At the HSE06 on r²SCAN geometries level, an H atom (neighbours Ga at 1.77 Å (which has 3 O), In at 2.06 Å (5 O), In at 2.07 Å (5 O); nearest O at 2.44 and 2.69 Å; H at 2.27 Å) at an O vacancy holding two H (charge 0; as two H on metals; the missing O was bonded to 3 In and 1 Ga; nearest metals Ga at 1.7 Å, In at 2.1 Å, In at 2.3 Å, In at 2.6 Å and Zn at 3.4 Å) in InGaZnO4 with an amorphous structure (remark: such values missed their lab check, which had only other elements; a learned potential made the glass; the sign means little, as η is near 1) shows a ²H quadrupole coupling constant C_Q of 0.037 MHz and a quadrupolar asymmetry of 0.93.